First-principles data

gas-phase ion-pair formation e⁻ + Htfac → tfac⁺ (rearranged) + H⁻ + e⁻, parent molecule: trifluoroacetylacetone (enol), tfac: the neutral radical of the trifluoroacetylacetonato ligand
functional: B2GP-PLYP-D3(BJ)//ωB97X-D3(BJ)
remark: not checked against measurements
Eth (thermochemical, 0 K): 12.43 eV

gaseous (CF3)2C=CH2, name: hexafluoroisobutene
functional: ωB97M-V//ωB97X-D3(BJ)
remark: not checked against measurements
first VDE of the corresponding monoanion: 0.96 eV

fcc Cu(100) surface with one O adatom per surface cell, lateral cell area of 102 Å²
functional: r2SCAN
remark: not checked against measurements
fraction of reflected electrons with conserved in-plane wavevector: 0.64
interband share of electron reflection: 0.00

aqueous-phase attack of H2O on the oxide of SiGe (modeled by the SiF3-OGe(OH)3 cluster) with rupture of the Si–O bond, +3 explicit H2O, pure H2O, associative
functional: LC-ωPBE-D3(BJ)/SMD//B3LYP-D4
remark: this method missed its lab check
ΔG of the reactant complex vs. separated reactants (25 °C): 8.8 kJ/mol
ΔG‡(TS1) vs. separated reactants (Si–O formation, 25 °C): 24.3 kJ/mol
G(first intermediate, adduct) − G(separated reactants) at 25 °C: 8.9 kJ/mol
ΔG‡(TS2, H transfer) measured from the separated reactants at 25 °C: 16.4 kJ/mol
Gibbs free energy of the second intermediate (adduct) relative to the separated reactants at 25 °C: 2.3 kJ/mol
Gibbs free energy of TS3 (H transfer) relative to the separated reactants at 25 °C: 17.4 kJ/mol

two-atom system of uncharged F and Xe in free space, zero of energy at infinitely separated atoms, lowest electronic state obtained
functional: scalar-relativistic r2SCAN
remark: not checked against measurements
E_int at R = 0.2 Å: 8769.2 eV
E_int at R = 0.25 Å: 5402.1 eV
E_int at R = 0.3 Å: 3576.0 eV
E_int at R = 0.35 Å: 2495.4 eV
E_int at R = 0.4 Å: 1785.9 eV
E_int at R = 0.45 Å: 1292.3 eV

Zn_Sc defect 2.6 Å beneath the Al/Sc-terminated (111) surface of Al3Sc
functional: rev-vdW-DF2
Δz of Zn from the topmost clean-surface atoms (positive outward): -2.30 Å
Zn displacement from the ideal lattice site: 0.29 Å
nearest-neighbor Zn–Al distance: 2.82 Å
partial charge on Zn from Bader analysis: -0.37 e
maximum host-atom displacement: 0.07 Å

(0001) slab of AlN in the wurtzite structure between the LaO faces of shorted LaNiO3(001) electrodes, 8 cation planes thick, cubic perovskite LaNiO3 strained to fit the film, abrupt single-domain model, planes counted from the interface that the polarization points away from
functional: r2SCAN+rVV10
remark: not checked against measurements; an electrode reconstructed
DOS at the Fermi level in cation layer 7: 0.0035 per eV per cation
DOS at the Fermi level in cation layer 8: 0.0098 per eV per cation

4H-SiC [P63mc], vacancy of C, on the quasi-cubic site of C, net spin 0 μB at charge 0 and 1 μB at charge -1
functional: DD-r2SCAN
remark: a lower electronic state was found; one charge is never the lowest (negative U); the carrier changes its orbital on the way; from an extrapolated curve; such barriers missed their lab check, and real ones can be far lower
ΔEb for electron capture, q = 0 (classical, from potential energy curves along the configuration coordinate): 0.00 eV